{"compound": "a-SiO2 functionalized with OH at 4.1 groups/nm²", "system": "C atom (in C6H15O3Si; bonded to 3 H and C; one of 3 alike) of the adsorbed product of the step O-H* + Si(OEt)4 → O-Si(OEt)3* + EtOH, at a coverage of 0.69/nm²", "method": "PBEsol ΔSCF on r²SCAN+rVV10 geometries", "remark": "its lab check passed, but had no case like this; one small patch, and a learned potential made the glass; the surface is metastable, as it has a lower form; the product may have lower forms", "core-level C 1s binding energy (from the vacuum level of the adsorbate-free surface, calibrated to one measured line) [eV]": 290.27}